Simulation summary

a-InGaZnO4 (low density, 5.53 g/cc), O atom (bonded to 1 Ga and 3 Zn at 1.90 to 2.08 Å), sample 3, generated by quenching, no defect introduced; LAK on r2SCAN geometries (remark: such values missed their lab check; a learned potential made the glass); C_Q(¹⁷O) 1.60 MHz